DFT results

## HgFr2PoS [No. 11]
r²SCAN+rVV10 results
E_f: -0.85 eV/atom

## InAu6Sc [No. 12]
r2SCAN results
E_f: -0.41 eV/atom